Computed values

PBE+D3(BJ) predicts that monoclinic NbReS<sub>2</sub>Se<sub>2</sub> (Cm, #8) has a hole eff. mass (directional harmonic avg.) of 0.779 m_e.
PBE gives monoclinic HfO<sub>8</sub>TiZr<sub>2</sub> (Pm, #6) (+1.2% [100] uniaxial strain) an electron effective mass m* of 1.24 m_e.
SCAN gives Nb2VN3 (Pmn21) a computed energy gap of 0.00 eV.
PET-OMat-S (machine-learned potential) gives InGa2N3 (C2221) an energy relative to the ordered I-4m2 structure of -7.983 meV per atom.
rigid-ion Morse (force field) gives monoclinic Al<sub>4</sub>MgO<sub>8</sub>Zn (Cm, #8) a wavenumber of the lowest-lying optical phonon at the Brillouin zone centre (negative if imaginary) of 115.3 cm⁻¹.
PBEsol predicts that orthorhombic GeN<sub>8</sub>Si<sub>2</sub>Sn<sub>3</sub> (Imm2, #44) (shear strain of +1.12% between the [001] and [010] directions) has a hole eff. mass (directional harmonic avg.) of 0.818 m_e, a strain-induced change in total energy of 0.753 meV per atom and a shear stress of 1.958 GPa.
PET-OMat-S (machine-learned potential) gives tetragonal Co<sub>3</sub>Mn<sub>2</sub>Pt<sub>2</sub> (I4/mmm, #139) a B<sub>0</sub> of 189 GPa.
MACE-MPA-0 (machine-learned potential) predicts that CrMoN2 (Pmm2) has an E<sub>form</sub> of -0.39 eV/atom.
PET-OMAD-S (machine-learned potential) predicts that rhombohedral C<sub>4</sub>GePb<sub>5</sub> (R3m, #160) (at 5 GPa) has a mean atomic volume of 19.3 A^3/atom.
PBEsol gives rock-salt lanthanum monoarsenide a lattice parameter a of 6.110 angstrom, a crystal density of 6.226 g/cm3, a mean NN distance of 3.055 angstrom and a minimum La–neighbor distance d<sub>min</sub> of 3.055 angstrom. As measured, it has a = 6.137 Å (NaCl type).
r2SCAN predicts that cubic BaLiO<sub>6</sub>ScTe (F-43m, #216) has an electron effective mass m* of 1.23 m_e.
vdW-DF-cx predicts that rhombohedral AlInP<sub>2</sub> (R3m, #160) (-1% biaxial strain parallel to (0001)) has a hole eff. mass (directional harmonic avg.) of 0.298 m_e.
WC gives Ti2S2Te (I41md) (on the lattice of Ga2S2Te) a magnetic moment of 0.24 μB per atom.
PBE+D3(BJ) gives orthorhombic Cd<sub>3</sub>MgTe<sub>4</sub> (Cmmm, #65) an electronic density of states near the Fermi level (within about 0.2 eV) of 0.341 states/eV per atom.
MACE-MPA-0+D3(BJ) (machine-learned potential) gives In7AlP6As2 (Pm) a Voigt–Reuss–Hill shear modulus of 27.10 GPa and an E<sub>Hill</sub> of 72.18 GPa.
PBE+D3(BJ) gives trigonal Mo<sub>2</sub>SSe<sub>2</sub>Te (P3m1, #156) (under biaxial strain of +1.5% in the (0001) plane, other dimensions fixed) a strain-induced change in total energy of 5.741 meV per atom and an avg. in-plane stress (+ = tension) of 3.129 GPa.